formula	space group	functional	result
trigonal Rb24La7BiSb16O48	P-3m1	DFT (r2SCAN)	density 4.81 g/cm³; energy above competing phases 0 meV/atom; cohesive energy 4.41 eV/atom
orthorhombic CaSmGa	Pnma	DFT (r2SCAN)	density 5.33 g/cm³; energy above competing phases -26 meV/atom; states at Fermi level 0.10 per eV per atom